Simulation summary

the Σ3 (110)/(114)[1-10] asymmetric tilt grain boundary in bcc Mo by r²SCAN (remark: not checked against measurements) → W_sep (work of separation) 4.64 J/m^2